Computed values

gaseous WO2⁺, doublet, cation of: tungsten dioxide by ωB97X-D3(BJ) -> tungsten–oxygen distance (centre to ligand) 1.659 Å, O–W–O interatomic angle 103 °